Formula & Space group & System & Method & Remark & Result \\
\hline
AlC$_2$Ru$_6$Zr & Fm$\bar{3}$m & (1 0 0) facet & r²SCAN & on the ZrRu2Al side of (100), next to Al, Ru and Zr & kinetic barrier to dissociative adsorption of N$_2$ gas with the r2SCAN meta-GGA 0.36 eV; r2SCAN E$_{act}$ for N$_2$_ads dissociation 2.03 eV; E$_{TS}$ for N$_2$ dissociation in r2SCAN 0.36 eV; N$_2$ dissociated-state energy with the fragments next to each other (r2SCAN meta-GGA) -1.56 eV \\
N$_3$Pa$_2$Zr & P6$_3$/mmc & (10$\bar{1}$0) facet & r²SCAN & on (10−10), with the saddle 3.22 eV below the gas & kinetic barrier to dissociative adsorption of N$_2$ gas with the r2SCAN meta-GGA 0.00 eV \\